crystal & symmetry & functional & incompressibility [GPa] \\
\hline
Pb$_{2}$TiSe$_{2}$S$_{2}$ & Fmm2 & PET-OMat-S (machine-learned potential) & 25 \\
Na$_{2}$CuPS$_{4}$ & I$\bar{4}$ & DFT-PBEsol & 36 \\
InAl$_{2}$AsP$_{2}$ & P3m1 & DFT-HSE06 & 78 \\
Sr4Br7Cl & Pm & PET-OMAD-S+D3(BJ) (machine-learned potential) & 24 \\